Calculated properties

Crystal, Symmetry, Method, Result
La2CoFeO6, R-3, r2SCAN+U, square root of the c-axis mean-square displacement (MSD) of O at 298 K 0.093 Å; r.m.s. amplitude of thermal vibration of O transverse to the c-axis at T = 298 K 0.083 Å
KYW2O8, C2/c, r2SCAN meta-GGA, "rms displacement of K along the a axis at 298 K 0.128 Å; K rms displacement from equilibrium along b, ⟨u_b²⟩^(1/2), at 298 K 0.120 Å; square root of the c-axis mean-square displacement (MSD) of K at 298 K 0.129 Å; rms displacement of Y along the a axis at 298 K 0.081 Å; Y rms displacement from equilibrium along b, ⟨u_b²⟩^(1/2), at 298 K 0.064 Å; square root of the c-axis mean-square displacement (MSD) of Y at 298 K 0.069 Å"